Simulation summary

SiSn (P63mc), +1% biaxial strain in the (0001) plane by PET-OMAD-S (machine-learned potential) => strain-induced change in total energy 1.968 meV per atom, average in-plane stress (σxx + σyy)/2 (tensile > 0) 1.161 GPa
BaBi₂Al₂O₇ (R32), (0001)-plane biaxial strain: +0.75% by AM05 => strain-induced change in total energy 0.794 meV per atom, average in-plane stress (σxx + σyy)/2 (tensile > 0) 0.927 GPa
GeSi₅ (P3m1), ε_biax = -2.25% in the (0001) plane, all other strains zero by DFT (PBEsol) => strain-induced change in total energy 15.53 meV per atom, average in-plane stress (σxx + σyy)/2 (tensile > 0) -5.670 GPa
CsClF₆ (R3̄), (0001)-plane biaxial strain: +1.6% by SevenNet-l3i5 (machine-learned potential) => strain-induced change in total energy 0.507 meV per atom, average in-plane stress (σxx + σyy)/2 (tensile > 0) 0.267 GPa
IrPtSn₄ (P4/mmm), (001)-plane biaxial strain: -0.8% by PET-OMat-S (machine-learned potential) => strain-induced change in total energy 1.283 meV per atom, average in-plane stress (σxx + σyy)/2 (tensile > 0) -1.100 GPa
Li3NbO4 (I4/mmm), +0.75% biaxial strain in the (110) plane by PET-OMat-S+D3(BJ) (machine-learned potential) => strain-induced change in total energy 0.755 meV per atom, average in-plane stress (σxx + σyy)/2 (tensile > 0) 1.833 GPa
Ga3AlP2As2 (P3m1), +1.6% uniaxial strain along [1-100] by GFN1-xTB (tight binding) => strain-induced change in total energy 1.609 meV per atom, applied uniaxial stress (σ > 0 for tension) 1.448 GPa
LiCu3TiTe4 (P-43m), +4.5% biaxial strain in the (111) plane, other dimensions held by WC => strain-induced change in total energy 27.01 meV per atom, average in-plane stress (σxx + σyy)/2 (tensile > 0) 3.545 GPa
AgCuCdSnSeS3 (P1), +3% biaxial strain in the (010) plane by DFT-LDA => strain-induced change in total energy 8.842 meV per atom, average in-plane stress (σxx + σyy)/2 (tensile > 0) 2.116 GPa
SbNO (Cc), (001)-plane biaxial strain: +1% by DFT (PBEsol) => strain-induced change in total energy 0.310 meV per atom, average in-plane stress (σxx + σyy)/2 (tensile > 0) 0.251 GPa
wurtzite cadmium oxide, (101̄0)-plane biaxial strain: +1.5% by r2SCAN meta-GGA => strain-induced change in total energy 1.521 meV per atom, average in-plane stress (σxx + σyy)/2 (tensile > 0) 1.045 GPa
alpha-Ti (P63/mmc), +2% uniaxial strain along [0001] by GFN1-xTB (tight binding) => strain-induced change in total energy 4.480 meV per atom, applied uniaxial stress (σ > 0 for tension) 3.211 GPa
KInS (P21/m), +3% biaxial strain in the (001) plane, other dimensions held by PET-OMat-S (machine-learned potential) => strain-induced change in total energy 5.218 meV per atom, average in-plane stress (σxx + σyy)/2 (tensile > 0) 0.812 GPa
VCoGe (P6₃/mmc), (0001)-plane biaxial strain: -2.4% by HSE06 hybrid DFT => strain-induced change in total energy 20.27 meV per atom, average in-plane stress (σxx + σyy)/2 (tensile > 0) -11.49 GPa
dehydroxylated pyrophyllite (Al₂Si₄O₁₁), uniaxial strain ∥ [010]: -1.5% by SevenNet-l3i5+D3(BJ) (machine-learned potential) => strain-induced change in total energy 1.368 meV per atom, applied uniaxial stress (σ > 0 for tension) -2.198 GPa
SnGe₂ (P3̄m1), (0001)-plane biaxial strain: +0.5% by GFN1-xTB (tight binding) => strain-induced change in total energy 0.445 meV per atom, average in-plane stress (σxx + σyy)/2 (tensile > 0) 0.523 GPa